First-principles data

DFT (PBEsol) run on AlN with 16.7% cation-site B doping in the layered-hexagonal (h-BN-type) phase, layers held planar, epitaxially strained to the (0001) plane of the wurtzite phase at -1% biaxial strain, single Al40B8N48 SQS (remark: not checked against measurements) finished: energy relative to the wurtzite film = 392.3 meV per formula unit
rev-vdW-DF2//r²SCAN+rVV10 run on fluorinated α-Al2O3(0001) with 10.2 F/nm², reaction Al(CH3)3* → Al vacancy + Al(CH3)3(g) at a top Al atom (originally bonded to 3 F and 3 O), rebuilt surface structure, A_cell = 1.37 nm² (remark: not checked against measurements; a state may be metastable; the starting site has a lower form; the surface has many rebuilt forms, and lower ones may exist) finished: desorption energy (E_des) of the etch product = 2.80 eV
LAK on r²SCAN geometries run on amorphous In-Ga-Zn-O (In:Ga:Zn = 1:1:4), Zn atom (bonded to 4 O; 2.90 Å from the defect) at interstitial H (charge -1; as H on metal; nearest metals Zn at 1.6 Å, Zn at 1.9 Å, Zn at 2.6 Å, Zn at 2.8 Å and Zn at 2.9 Å) (remark: such values missed their lab check; a learned potential made the glass; usually not the lowest form at this charge; includes a lasting rearrangement of the glass) finished: QCC C_Q for Zn-67 = 23.3 MHz
r2SCAN meta-GGA run on Ga2O3 in the amorphous phase, H atom (neighbours Ga at 1.55 Å (which has 3 O), Ga at 1.93 Å (4 O); nearest O at 2.42 and 2.47 Å) at an O vacancy holding one H (charge -1; as H on metal; the missing O was bonded to 3 Ga; nearest metals Ga at 1.3 Å, Ga at 1.6 Å, Ga at 2.6 Å, Ga at 3.5 Å and Ga at 3.5 Å) (remark: such values missed their lab check, which had only other elements; a learned potential made the glass; metals trap two of the electrons, and in HSE06 such forms are almost never as stable as charge +1) finished: ²H quadrupole coupling constant C_Q = 0.101 MHz, asymmetry parameter η of the electric field gradient tensor = 0.03
LAK on r²SCAN geometries run on InGaZnO4 in the amorphous phase, In atom (bonded to 5 O; 2.65 Å from the defect) at interstitial H (charge -1; as a hydroxyl; nearest metals Zn at 2.4 Å, In at 2.6 Å, In at 2.6 Å, Zn at 2.8 Å and In at 3.2 Å) (remark: such values missed their lab check, which had only other elements; a learned potential made the glass; it may ionize in a larger cell; metals trap two of the electrons, and in HSE06 such forms are almost never as stable as charge +1; includes a lasting rearrangement of the glass) finished: C_Q(¹¹⁵In) = -256 MHz
r2SCAN meta-GGA run on amorphous indium gallium oxide with an atomic In:Ga ratio of 1:5, O atom (bonded to 3 Ga; 3.16 Å from the defect) at an O vacancy holding one H (charge -1; as H on metal; the missing O was bonded to 3 Ga; nearest metals Ga at 1.8 Å, Ga at 1.9 Å, Ga at 2.2 Å, Ga at 3.3 Å and Ga at 3.9 Å) (remark: not checked against measurements; a learned potential made the glass; metals trap two of the electrons, and in HSE06 such forms are almost never as stable as charge +1; without the cell's charged background, about 0.2 eV higher per unit of positive charge; with the core hole its sign may differ) finished: O 1s XPS binding energy shift (initial-state approximation) referenced to the mean of all O sites in the defect-free film = -0.30 eV, initial-state chemical shift of the O 1s XPS binding energy from the same atom's defect-free value = 0.06 eV
ωB97M-V//ωB97X-D3(BJ) run on gas-phase dissociation SiH2(nPr)⁺ → SiH2 + nPr⁺ (rearranged) (remark: not checked against measurements) finished: energy change on dissociation at 0 K = 2.80 eV
HSE06-D3(BJ)//r²SCAN+rVV10 run on amorphous HfO2 with 6.7 OH per nm², reaction OH* + PhPO3H2 → C6H6O3P* + H2O (PhPO3H2 = phenylphosphonic acid), 1.19 nm² cell (remark: not checked against measurements; one patch of a glass that a learned potential made) finished: reaction energy before product desorption, relative to the separated reactants = -2.43 eV, reaction energy from the separated reactants to the separated products, with the surface annealed = -1.26 eV
scalar-relativistic ωB97M-V run on two-atom system of uncharged B and Ba in free space, lowest state found, E(AB) − E(A) − E(B) (remark: not checked against measurements) finished: potential energy of interaction with the atoms 1.6 Å apart = 4.971 eV, potential energy of interaction with the atoms 1.8 Å apart = 1.762 eV, potential energy of interaction with the atoms 2 Å apart = 0.141 eV, potential energy of interaction with the atoms 2.2 Å apart = -0.718 eV
DFT-LDA run on monoclinic (P21/c) ZrO2 with Sc on 6.25% of the cation sites and Ta on 6.25% of the cation sites, stress-free, one quasi-random Zr28Sc2Ta2O64 cell finished: ⟨ε^S⟩, static relative permittivity = 19.8, minimum principal value of the static relative permittivity tensor at fixed strain = 16.0, second-largest principal static permittivity at constant strain = 20.7, largest principal low-frequency dielectric constant, clamped (fixed strain) = 22.6
HSE06-D3(BJ)//r²SCAN+rVV10 with a ωB97M-V cluster correction run on a-SiO2, 1.4 free OH per square nanometre, ligand transfer O* + CCl4 → O-CCl3* + Cl*, which hands Cl to a top Si atom (originally bonded to 4 O), surface unit cell of 1.45 nm² (remark: not checked against measurements; one patch of a glass that a learned potential made; the site is in a strained three-membered ring; the surface is metastable, as it has a lower form) finished: adsorption energy of the unreacted molecule (negative = exothermic) = -0.61 eV, energy of the product relative to the separated reactants = -1.73 eV
optB88-vdW//rev-vdW-DF2 run on reaction Ti(CH3NCH2)(N(CH3)2)3* → Ti(N(CH3)2)3* + CH3NCH2* on Si-terminated C49-TiSi2(021) (axes a < c < b) (remark: this method puts whole depositions too far uphill) finished: surface reaction energy ΔE, each adsorbate in its own cell = -0.10 eV
rev-vdW-DF2//r²SCAN+rVV10 run on crystalline In2O3 (Ia-3), etch reaction 1/2 In2O3(s) + 3 HCl(g) + 2 N2H4(g) → InCl3(N2H4)2(g) + 1.5 H2O(g) (remark: only r2SCAN+rVV10 has a lab check's verdict) finished: overall reaction energy, normalised to the number of atoms removed = -2.56 eV
rev-vdW-DF2 run on CH3Cl adsorbed on the Mo (110) facet (remark: this method missed its lab check) finished: binding energy to the surface (negative if bound) = -0.71 eV, formation energy (gas-phase references: CH4, HCl, H2) = 0.14 eV
LC-ωPBE-D3(BJ)/SMD//B3LYP-D4 run on aqueous cleavage of the Si-F bond of Si(OH)3-F by HO2⁻ (keeping its O-O bond), microsolvated by 3 extra waters, 1 mol/L etchant, associative route (remark: this method missed its lab check) finished: ΔG of the reactant complex vs. separated reactants (25 °C) = -18.2 kJ mol⁻¹, Gibbs free energy of the first transition state (Si-O bond formation) relative to the separated reactants at 25 °C = 16.1 kJ mol⁻¹, free energy of the adduct intermediate relative to the isolated reactants at 25 °C = -16.9 kJ mol⁻¹, ΔG_TS2 relative to the free reactants (Si-F breaking, T = 25 °C) = 11.8 kJ mol⁻¹, relative Gibbs energy of the post-reaction complex (25 °C, separated reactants as zero) = -15.7 kJ mol⁻¹
DFT-LDA run on wurtzite AlN with La on 33.3% of the cation sites, stress-free, one quasi-random Al32La16N48 cell finished: c-axis longitudinal speed of sound under open-circuit conditions = 7.05 km/s
transition-state theory on r²SCAN+rVV10 run on single Al adatom on the Cu(100) surface (remark: this method missed its lab check on barriers; the prefactor is assumed, and may be tenfold off) finished: adatom-surface atom exchange rate per path at 25 °C = 0.23 s⁻¹, adatom-surface atom exchange rate per path at 100 °C = 120 s⁻¹, adatom-surface atom exchange rate per path at 250 °C = 140000 s⁻¹, adatom-surface atom exchange rate per path at 400 °C = 7.1e+06 s⁻¹
PBE0-D3(BJ) run on gas-phase reaction SnMe3F → SnMe2F + Me finished: Sn-C bond length to the leaving ligand in the reactant = 2.133 angstrom, cumulative Wiberg-Mayer bond order of the leaving ligand to the remaining fragment = 0.87, relaxed bond force constant k_relaxed for the bond that dissociates = 220 N/m, q_Bader(LG), reactant (LG = leaving group) = -0.36 e, ΔE_elec for dissociation into unrelaxed fragments = 331 kJ mol⁻¹
HSE06 (partly with r²SCAN force constants) + T-matrix and Boltzmann transport run on Si, substitutional sulfur atom, defect charge +1, spin moment 1 μ_B, phonon-electron scattering not included (remark: the same calculation in r2SCAN missed its lab check on dopants that give free carriers; leaves out scattering by the defect's spin or reorientation; from a small supercell, whose images affect the defect strongly) finished: critical defect density n_c for a 10% loss of lattice thermal conductivity (LTC) at 300 K = 2.2e+18 per cm³, critical defect density n_c for a 50% loss of lattice thermal conductivity (LTC) at 300 K = 4.6e+19 per cm³
transition-state theory on r²SCAN+rVV10 run on W (110), bare, methoxo(methyl)bis(methylcyclopentadienyl)hafnium adsorbed on a full inhibitor layer of ethanol (bound by EtOH → C2H5O* + ½ H2; 6.7 per nm²), less one molecule per cell,, 10 Pa gas pressure, 1.48 nm² cell (remark: not checked against measurements; the reference layer relaxed to a lower form; with estimated vibrations) finished: log10 of the equilibrium fractional coverage by the intact molecule at 250 °C, ignoring reactions = -8.8
dielectric-dependent range-separated hybrid r²SCAN run on (O2)_N in free-standing monolayer h-BN (remark: such values missed their lab check) finished: (+/0) CTL above the VBM = 1.43 eV, position of the +1/0 defect transition level relative to E_vac = -6.42 eV, (0/-) CTL above the VBM = 3.66 eV, position of the 0/-1 defect transition level relative to E_vac = -4.19 eV
ωB97M-V without VV10//ωB97X-D3(BJ) run on gaseous Hf(SiH3)4, name: tetrakis(silyl)hafnium (remark: not checked against measurements) finished: rotationally averaged electronic polarisability in the static limit = 26.8 Å3
transition-state theory on ωB97M(2)//PBE0-D3(BJ) run on gas-phase reaction Ge(OtBu)4 + H2O → Ge(OH)(OtBu)3 + tBuOH (remark: not checked against measurements; the barrier from the reactants' complex may be much higher) finished: common logarithm of the pseudo-unimolecular rate constant in s⁻¹ at 200 °C with the co-reactant at 100 Pa = -7.7, common logarithm of the pseudo-unimolecular rate constant in s⁻¹ at 300 °C with the co-reactant at 100 Pa = -6.0, common logarithm of the pseudo-unimolecular rate constant in s⁻¹ at 400 °C with the co-reactant at 100 Pa = -4.7
RPBE on r²SCAN+rVV10 geometries run on single Zn atom on suspended 1H-MoS2 monolayer with a 21.8° 5-7 tilt grain boundary having Mo-Mo bonds (remark: the same calculation in r2SCAN+rVV10 missed its lab check) finished: binding energy at the global-minimum site with respect to the free atom, positive if bound = 0.35 eV, relative energy of the permeation transition state (reference: isolated atom) = 0.64 eV, energy at the most stable site relative to an adatom on the pristine sheet = -0.50 eV, transition-state energy for passing through the sheet, relative to an adatom on the pristine sheet = 0.49 eV
rev-vdW-DF2//r²SCAN+rVV10 run on otherwise H-covered Si(110), reaction SiH3* + H* → SiH2* + H2(g) (elimination from an adsorbed fragment; the group's H leaves with the other site's H) at two bonded surface atoms (Ge-SiH3 and Ge-H), 1.25 nm² cell (remark: not checked against measurements; may be too high, as the path was followed without spin; the path's product lies well above the lowest) finished: reverse reaction barrier relative to the adsorbed product state = 0.39 eV
DFT (PBEsol) run on a 2-atom W cluster on bare cubic TaN(100), distorted (remark: a soft, vacancy-free slab, unlike the real crystal; the same calculation in r2SCAN+rVV10 missed its lab check; reactions weren't searched for, so a lower one may exist) finished: ΔE (surface-bond-breaking vs lowest-energy intact configuration) = -0.56 eV
RPBE//rev-vdW-DF2 run on decomposition of adsorbed CCC to adsorbed C2 and adsorbed atomic carbon on the Ru(10-15) surface (remark: not checked against measurements) finished: surface reaction energy ΔE, each adsorbate in its own cell = -0.85 eV
rev-vdW-DF2 run on elementary step SiI3N(CH3)2(ad) → N(CH3)2(ad) + SiI3(ad) on TiSi(210) terminated by Si atoms (axis order b < c < a) (remark: not checked against measurements; an adsorbate has partly split) finished: surface reaction energy ΔE, each adsorbate in its own cell = -1.19 eV
r²SCAN+rVV10 run on a free-standing (-101) film of 8 cation layers cut from monoclinic (P21/c) ZrO2, with 1 × (3 O replaced by 2 N) on each face per 35 Å² cell (remark: not checked against measurements) finished: cation-plane spacing d(1–2), numbered from the outermost plane, mean of top and bottom = 1.612 angstrom, cation-plane spacing d(2–3), numbered from the outermost plane, mean of top and bottom = 1.930 angstrom, cation-plane spacing d(3–4), numbered from the outermost plane, mean of top and bottom = 2.072 angstrom, cation-plane spacing d(4–5), numbered from the outermost plane, mean of top and bottom = 1.975 angstrom
ωB97X-D3(BJ) run on gaseous Hf(SiMe3)Cl3⁺, doublet, cation of: trichloro(trimethylsilyl)hafnium finished: Hf–Si separation = 2.873 angstrom, distance from the hafnium centre to a ligand chlorine atom = 2.290 angstrom, Cl–Hf–Cl valence angle = 118 °, minimum bond angle θ(Cl–Hf–Si) = 98 °, θ_max(Cl–Hf–Si) = 99 °
scalar-relativistic r²SCAN run on an isolated pair of neutral N and O atoms, lowest electronic state found, spin-unrestricted finished: S² expectation value at an internuclear distance of 0.05 Å = 0.76, S² expectation value at an internuclear distance of 0.07 Å = 0.76, S² expectation value at an internuclear distance of 0.1 Å = 0.77, S² expectation value at an internuclear distance of 0.125 Å = 0.77, S² expectation value at an internuclear distance of 0.15 Å = 3.75, S² expectation value at an internuclear distance of 0.2 Å = 3.75
transition-state theory with Eckart tunneling on PW6B95-D3(BJ)//ωB97X-D3(BJ) run on gas-phase reaction Al(CH3CH(CH3)O)(CH3)2 + cyclo[OSiH2OSiH2OSiH2OSiH2] → Al(OSiH2OSiH2OSiH2OSiH2OCH(CH3)2)(CH3)2, second reactant: a molecular model of a siloxane ring of four Si; surface modeled: silica (remark: not checked against measurements; overstated, as the saddle lies below the reactants) finished: log10 of the bimolecular rate constant in cm³/(molecule·s) at 100 °C (high-pressure limit) = -9.6, log10 of the bimolecular rate constant in cm³/(molecule·s) at 200 °C (high-pressure limit) = -9.6, log10 of the bimolecular rate constant in cm³/(molecule·s) at 300 °C (high-pressure limit) = -10.0, log10 of the bimolecular rate constant in cm³/(molecule·s) at 400 °C (high-pressure limit) = -10.9